* Sr3BiP in Pnma, at 300 K: r²SCAN+rVV10 phononic part of the thermal conductivity for heat flow along the crystallographic a axis 0.84 W/m-K, κ_ph ∥ b 0.93 W/m-K, κ_L along c 0.75 W/m-K
* IrWO6 in P2_1/c: DFT-r2SCAN (remark: may be too low, without LO-TO splitting) upper limit of the phonon spectrum 1010 1/cm